Simulation summary

3C-silicon carbide, interstitial Li atom, defect charge +1, concentration 1e20 cm⁻³, carrier-phonon scattering not included; r2SCAN + T-matrix and Boltzmann transport (remark: this method missed its lab check on dopants that give free carriers; the defect's scattering is probably a little low; may not be converged in the phonon mesh); κ_L (300 K, massless defect, IFC perturbation only): 400 W/(m K)